DFT results

At the rigid-ion Morse (force field) level, the (10-10) surface of BaZrO3 (R-3c) (6.8 Å film) (remark: doubtful) shows an E<sub>surf</sub> of 2.34 J/m2.
At the HISS+SOC level, a cubic Ca<sub>2</sub>PdAu(110) slab (Fm-3m) (12.5 Å slab) (remark: doubtful: it includes the strain energy of another functional's geometry) shows an E<sub>surf</sub> of 0.67 J/m2.
According to MACE-MPA-0 (machine-learned potential), a monoclinic CoAgCu(110) slab (C2/m) (10.1 Å slab) has an E<sub>surf</sub> of 1.25 J/m2.
At the HSE level, a rhombohedral Sc<sub>2</sub>AsS(10-10) slab (R-3m) (10.8 Å slab) (remark: doubtful: it includes the strain energy of another functional's geometry) shows an E<sub>surf</sub> of 1.52 J/m2.
At the HSE level, a monoclinic ordered Cd<sub>0.75</sub>Zn<sub>0.25</sub>Se<sub>0.75</sub>Te<sub>0.25</sub>(010) slab (Cm) (10.7 Å slab) shows an E<sub>surf</sub> of 0.23 J/m2.
At the r²SCAN level, a trigonal MgBeSe<sub>2</sub>(11-20) slab (P3m1) (11.6 Å slab) shows an E<sub>surf</sub> of 0.31 J/m2.
According to r²SCAN, monoclinic BaAgAsTe3(110) (P21/m, monoclinic) (11.6 Å film) has an E<sub>surf</sub> of 0.29 J/m2.
At the PBEsol+U level, a tetragonal AmOCl(100) slab (P4/nmm) (9.9 Å slab) (remark: doubtful: it includes the strain energy of another functional's geometry) shows an E<sub>surf</sub> of 0.81 J/m2.
At the HSE level, a tetragonal SrScSn(100) slab (P4/nmm) (9.5 Å slab) (remark: doubtful: it includes the strain energy of another functional's geometry) shows an E<sub>surf</sub> of 0.85 J/m2.
At the GGA-PBEsol level, a monoclinic K<sub>5</sub>H<sub>3</sub>F<sub>2</sub>(100) slab (C2/m) (11.1 Å slab) shows an E<sub>surf</sub> of 0.42 J/m2.
At the r²SCAN+D4 level, a rhombohedral CdInPSe(11-20) slab (R3m) (10.5 Å slab) shows an E<sub>surf</sub> of 0.63 J/m2.
At the GGA-PBEsol level, a monoclinic Ru<sub>4</sub>Ni<sub>3</sub>(001) slab (C2/m) (22.8 Å slab) shows an E<sub>surf</sub> of 2.89 J/m2.